Y3Mg2 [P4/mmm]
functional: DFT (r2SCAN)
log-log slope of magnetic moment versus volume: 0.65
bulk modulus under hydrostatic loading: 42.6 GPa

MnCu6Al [P-6m2]
functional: DFT (r2SCAN)
log-log slope of magnetic moment versus volume: 0.37
bulk modulus under hydrostatic loading: 144 GPa

Y12Ni6Pb [Im-3]
functional: DFT (r2SCAN)
log-log slope of magnetic moment versus volume: 3.11
bulk modulus under hydrostatic loading: 59.5 GPa

Sc3Mg2Cu2 [Cmmm]
functional: DFT (r2SCAN)
log-log slope of magnetic moment versus volume: 1.53
bulk modulus under hydrostatic loading: 60.2 GPa

Sr4VMoO8 [C2/m]
functional: r²SCAN+U
log-log slope of magnetic moment versus volume: 0.31
bulk modulus under hydrostatic loading: 134 GPa

Ti5In4Ga [P4/mmm]
functional: DFT (r2SCAN)
log-log slope of magnetic moment versus volume: 2.86
bulk modulus under hydrostatic loading: 99.9 GPa

La5Tl3 [I4/mcm]
functional: DFT (r2SCAN)
log-log slope of magnetic moment versus volume: 2.54
bulk modulus under hydrostatic loading: 41.1 GPa

TaCoRhZn [F-43m]
functional: DFT (r2SCAN)
log-log slope of magnetic moment versus volume: 1.34
bulk modulus under hydrostatic loading: 213 GPa

Sc3Cu2 [P4/mmm]
functional: DFT (r2SCAN)
log-log slope of magnetic moment versus volume: -0.61
bulk modulus under hydrostatic loading: 81.5 GPa

YMnZn11 [C2/m]
functional: DFT (r2SCAN)
log-log slope of magnetic moment versus volume: 0.51
bulk modulus under hydrostatic loading: 91.9 GPa

ScVCo [Imma]
functional: DFT (r2SCAN)
log-log slope of magnetic moment versus volume: 17.6
bulk modulus under hydrostatic loading: 113 GPa

TiCrRhZn [F-43m]
functional: DFT (r2SCAN)
log-log slope of magnetic moment versus volume: 0.83
bulk modulus under hydrostatic loading: 164 GPa

TaNbVMo [Imm2]
functional: DFT (r2SCAN)
log-log slope of magnetic moment versus volume: 18.9
bulk modulus under hydrostatic loading: 190 GPa

MoCr2Rh5 [I4/mmm]
functional: DFT (r2SCAN)
log-log slope of magnetic moment versus volume: 1.47
bulk modulus under hydrostatic loading: 234 GPa

Mn2Pd8Sn [C2/m]
functional: DFT (r2SCAN)
log-log slope of magnetic moment versus volume: 0.33
bulk modulus under hydrostatic loading: 159 GPa

Ca2YIn [P4mm]
functional: DFT (r2SCAN)
log-log slope of magnetic moment versus volume: -0.27
bulk modulus under hydrostatic loading: 28.9 GPa